Task: estimate the r²SCAN result for Ga$_4$Al$_3$N$_7$ (R3m).
Answer: elastic Debye temperature θ$_D$ 876.9 K

Task: estimate the LDA result for YZn$_2$Ge (P4/mmm).
Answer: elastic Debye temperature θ$_D$ 380.9 K